First-principles data

the reaction BH3* → BH2* + H* on Ru(10-15) precovered with 11.8 B per nm², 1.35 nm² cell / rev-vdW-DF2 (remark: this method missed its lab check on clean surfaces' barriers) / forward activation barrier from the adsorbed reactant: 0.18 eV / E<sub>TS</sub> − E(separately adsorbed products): 0.35 eV / E<sub>TS</sub> relative to the gas-phase reactant: -2.56 eV / transition-state energy relative to that on the clean surface, both referenced to the gas phase: 0.30 eV
reaction C2H2* → 2 CH* on Si-terminated ZrSi2(021) (axes c < a < b) / r2SCAN+rVV10//rev-vdW-DF2 (remark: the same calculation in rev-vdW-DF2 missed its lab check) / forward activation barrier from the adsorbed reactant: 1.35 eV / E<sub>TS</sub> relative to the gas-phase reactant: -1.41 eV
the reaction C2H5* → CH3* + CH2* on Al-terminated NiAl(100) / optB88-vdW//rev-vdW-DF2 (remark: the same calculation in rev-vdW-DF2 missed its lab check) / forward activation barrier from the adsorbed reactant: 1.72 eV
the reaction H2O2* → OOH* + H* on Ir(111) precovered with 1.9 (EtCp) per nm², 1.61 nm² cell / optB88-vdW//rev-vdW-DF2 (remark: the same calculation in rev-vdW-DF2 missed its lab check on clean surfaces' barriers) / forward activation barrier from the adsorbed reactant: 0.39 eV
reaction HI* → H* + I* on Rh(111) precovered with 1.9 (Cp) per nm², lateral cell area: 1.57 nm² / RPBE//rev-vdW-DF2 (remark: the saddle is mainly another motion than the bond's breaking; the reactant is unbound in this method, so this means little) / forward activation barrier from the adsorbed reactant: 0.05 eV
dissociation of adsorbed SiH<sub>4</sub> into adsorbed SiH<sub>3</sub> and H on the Si/Ti-terminated Ti<sub>5</sub>Si<sub>3</sub>(0001) surface / r2SCAN+rVV10//rev-vdW-DF2 (remark: the same calculation in rev-vdW-DF2 missed its lab check; run without spin, with rev-vdW-DF2's change with spin added; the program warned about an electronic state; it probably has a faster way to split) / forward activation barrier from the adsorbed reactant: 0.48 eV / E<sub>TS</sub> relative to the gas-phase reactant: -2.09 eV
the reaction Al(C2H5)2(Cp)* → Al(C2H5)(Cp)* + C2H5* on Al/Cu-terminated η2-CuAl(001) (axes b < c < a) / rev-vdW-DF2 (remark: this method missed its lab check; an adsorbate's ring lies on the surface, and has nearly left its metal) / forward activation barrier from the adsorbed reactant: 0.24 eV
reaction Ru(dmbd)(CO)3* → Ru(CO)3* + dmbd* on Al-terminated RuAl(100) precovered with 4.3 C2H5 per nm², 1.61 nm² cell, dmbd: 2,3-dimethylbutadiene / r2SCAN+rVV10//rev-vdW-DF2 (remark: the same calculation in rev-vdW-DF2 missed its lab check on clean surfaces' barriers; a lower path may have been missed; DFT didn't follow the whole path) / forward activation barrier from the adsorbed reactant: 1.68 eV / E<sub>TS</sub> relative to the gas-phase reactant: 1.03 eV
RhCl(CO)<sub>2</sub>* → RhCl(CO)* + CO* on the Al/Rh-terminated RhAl(110) surface with 15.8 preadsorbed Al atoms/nm², lateral cell area: 1.01 nm² / optB88-vdW//rev-vdW-DF2 (remark: the same calculation in rev-vdW-DF2 missed its lab check on clean surfaces' barriers; the surface itself rearranges; a bond is so stretched that an adsorbate may be little more than its pieces; an adsorbed state may be short-lived; it may split as it lands; the barrier may be far too high, as the path may not begin at the reactant's lowest pose; the saddle has no imaginary mode on a rigid slab) / forward activation barrier from the adsorbed reactant: 0.14 eV
the reaction CH3CH2I* → C2H5* + I* on Mo(110) precovered with 1.8 CH2CHCHCH2 per nm², 1.12 nm² cell / RPBE//rev-vdW-DF2 (remark: the layer has a lower arrangement that the search missed; the saddle is mainly another motion than the bond's breaking; further bonds break past the saddle) / forward activation barrier from the adsorbed reactant: 0.23 eV / E<sub>TS</sub> − E(separately adsorbed products): 1.86 eV / transition-state energy relative to that on the clean surface, both referenced to the gas phase: 0.16 eV
decomposition of surface-bound CCHCH<sub>2</sub>CHCCHCH<sub>2</sub>CO to surface-bound CCHCH<sub>2</sub>CHCCHCHCO and hydrogen adatom on Pt(111) / optB88-vdW//rev-vdW-DF2 (remark: the same calculation in rev-vdW-DF2 missed its lab check) / forward activation barrier from the adsorbed reactant: 0.96 eV
the reaction Hf(HF)NF2* → HfNF2* + HF* on Hf/N-terminated HfN(100) / rev-vdW-DF2 (remark: this method missed its lab check; a reactant or product has no intact minimum) / forward activation barrier from the adsorbed reactant: 0.58 eV
CH3C(CH2)NCCH3* → CH3CNC(CH2)CH2* + H* on Co/Si-terminated CoSi2(110) / optB88-vdW//rev-vdW-DF2 (remark: the same calculation in rev-vdW-DF2 missed its lab check; the surface itself rearranges) / forward activation barrier from the adsorbed reactant: 0.82 eV
decomposition of SiHCl<sub>3</sub>* to SiHCl<sub>2</sub>* + Cl* over Co/Si-terminated CoSi(100) in the presence of coadsorbed CH<sub>2</sub>CHCH<sub>2</sub> (3.4 nm⁻²), lateral cell area: 1.17 nm² / rev-vdW-DF2 (remark: this method missed its lab check on clean surfaces' barriers; the layer rearranges into a higher form than its reference, and a lower one may exist; the barrier may be too high, as the path starts above the reactants' lowest state; the barrier may be too low, as DFT didn't follow the whole path) / forward activation barrier from the adsorbed reactant: 0.74 eV / E<sub>TS</sub> − E(separately adsorbed products): 1.11 eV
*Ni(CH<sub>2</sub>CHCH<sub>2</sub>)(CH<sub>2</sub>CHCH) → *Ni(CH<sub>2</sub>CHCH<sub>2</sub>) + *CH<sub>2</sub>CHCH on the Al-terminated (10-11) facet of Ni<sub>2</sub>Al<sub>3</sub> / r2SCAN+rVV10//rev-vdW-DF2 (remark: the same calculation in rev-vdW-DF2 missed its lab check; the saddle has no imaginary mode on a rigid slab; the barrier may be far too high, as the path may not begin at the reactant's lowest pose) / forward activation barrier from the adsorbed reactant: 0.48 eV
reaction SiH<sub>2</sub>I<sub>2</sub>* → SiHI<sub>2</sub>* + H* on Si-terminated PtSi(011) (axes b < a < c) precovered with 6.3 Cl per nm², lateral cell area: 1.58 nm² / rev-vdW-DF2 (remark: this method missed its lab check on clean surfaces' barriers; the surface itself rearranges) / forward activation barrier from the adsorbed reactant: 1.23 eV / E<sub>TS</sub> − E(separately adsorbed products): 0.96 eV / E<sub>TS</sub> relative to the gas-phase reactant: 0.91 eV